First-principles data

r2SCAN meta-GGA gives the Ba6HfO8 (111) surface (No. 225) (remark: on (111), C next to Ba, H to Ba and O) a DFT-r2SCAN reaction barrier for CH4 dissociation starting from the free molecule and clean surface of 0.27 eV, a dissociation barrier of adsorbed CH4 (r2SCAN) of 0.52 eV and a transition-state energy ETS for dissociative adsorption of CH4 (r²SCAN) of 0.27 eV. r2SCANh predicts that FIrO31Sr16Ti7 (No. 99) has a theoretical Eg of 1.63 eV. r2SCAN meta-GGA predicts that KTa2S4 (Pmmn) has a net spin moment of 0.00 μB per atom. HSE06 hybrid DFT predicts that Al2LaN3 (No. 36) has a theoretical minimum direct band gap of 2.94 eV and a theoretical SOC-corrected band gap of 2.76 eV. r2SCAN meta-GGA gives the CaCo2Pt2 (112) surface (No. 139) an E_vac − EF of 4.18 eV. r2SCAN+rVV10 gives AgF7Hf (No. 4) a bulk modulus B0 of 57 GPa. r2SCAN meta-GGA gives Au2Cu7Ga2IrPt4 (No. 10) a bulk modulus B0 of 192 GPa. r2SCAN meta-GGA gives BaLu2S4 (No. 62) a mass per unit volume of 5.93 g cm⁻³, an E_hull (compound itself excluded from the hull) of -76 meV/atom and an E_coh of 5.65 eV/atom. Measurements on BaLu2S4 (Pnma) find a density of 5.99 g/cm³ (CaFe2O4 type, X-ray density). r2SCAN meta-GGA gives the (201) surface of Mg16Sb8N23F (P1) an E_surf of 1.35 J m⁻². r2SCAN meta-GGA gives B3S4Cl (Cmc21) an average volume per atom of 25.2 Å3/atom. HSE06 hybrid DFT predicts that Na7AgTe4 (P-43m) has a theoretical minimum direct band gap of 2.44 eV and a theoretical SOC-corrected band gap of 2.20 eV. HSE06 hybrid DFT predicts that InMg4SbTe4 (No. 44) has a theoretical Eg of 2.17 eV.